First-principles data

DFT (PBEsol) gives the coincidence interface of Al3Sc(111) with N-terminated WC-type TaN(0001) (1:4 heterointerface supercell, azimuthal angle 0°, misfit strain of -1.6% and -1.6% accommodated in TaN) (remark: not checked against measurements; an idealized interface) a work of cleaving inside the Al3Sc, leaving its interfacial layer attached of 2.70 J/m^2.
RPBE predicts that the coincidence interface of Al3Sc(111) with Si-terminated 3C-SiC(111) (4:13 heterointerface supercell, azimuthal angle 13.9°, misfit strain of 4.1% and 4.1% accommodated in SiC) (remark: not checked against measurements; an idealized interface; the partner is strained, as a thick film wouldn't be) has a work of cleaving inside the Al3Sc, leaving its interfacial layer attached of 1.88 J/m^2.
DFT (PBEsol) gives the coincidence interface of Al3Sc(111) with N-terminated TiN(111) (matched at 1:4 surface cells, rotated by 0°, TiN strained by -3.4% and -3.4%) (remark: not checked against measurements; an idealized interface; the partner is strained, as a thick film wouldn't be) a work of cleaving inside the Al3Sc, leaving its interfacial layer attached of 2.75 J/m^2.